[HSE] orthorhombic PaCuBa2S5 in Cmc21: computed band-gap energy = 1.42 eV
[HSE] orthorhombic NiFe3P2 in Pmc21: computed band-gap energy = 0.00 eV
[HSE] monoclinic CrIn2Tl2Cl6 in C2/m: computed band-gap energy = 2.50 eV
[HSE] trigonal Ta6LaCs2O3Br15 in P-31c: computed band-gap energy = 2.13 eV